First-principles data

We ran spin-polarised G₀W₀@HSE06 (with PBE+U's spin-orbit coupling added) on CrSnF4 (space group I4/mcm) (start: HSE06) and found that its E<sub>g</sub> (HSE06+G0W0+SOC) is 4.47 eV, its conduction-band-edge exchange splitting ΔE<sub>ex</sub> (G₀W₀/HSE06 + SOC) is 0.30 eV and its separation between the CBM and the lowest empty d state in spin-orbit-corrected one-shot GW starting from HSE06 is 1.45 eV.
We ran spin-polarised G₀W₀@HSE06 (with PBE+U's spin-orbit coupling added) on MnB2O4 (space group I-4) (start: HSE06) and found that its E<sub>g</sub> (HSE06+G0W0+SOC) is 7.66 eV, its conduction-band-edge exchange splitting ΔE<sub>ex</sub> (G₀W₀/HSE06 + SOC) is 0.00 eV and its separation between the CBM and the lowest empty d state in spin-orbit-corrected one-shot GW starting from HSE06 is 0.57 eV.
When La<sub>2</sub>Mn<sub>2</sub>O<sub>3</sub>S<sub>2</sub> (space group I4/mmm) (start: HSE06) is calculated with spin-polarised G₀W₀@HSE06 (with PBEsol+U's spin-orbit coupling added), the E<sub>g</sub> (HSE06+G0W0+SOC) is 3.26 eV, the conduction-band-edge exchange splitting ΔE<sub>ex</sub> (G₀W₀/HSE06 + SOC) is 0.00 eV and the separation between the CBM and the lowest empty d state in spin-orbit-corrected one-shot GW starting from HSE06 is 0.00 eV.
We ran spin-polarised G₀W₀@HSE06 (with PBE+U's spin-orbit coupling added) on KZnCrO<sub>3</sub> (space group R3m) (start: HSE06) and found that its E<sub>g</sub> (HSE06+G0W0+SOC) is 4.81 eV, its conduction-band-edge exchange splitting ΔE<sub>ex</sub> (G₀W₀/HSE06 + SOC) is 0.10 eV and its separation between the CBM and the lowest empty d state in spin-orbit-corrected one-shot GW starting from HSE06 is 0.50 eV.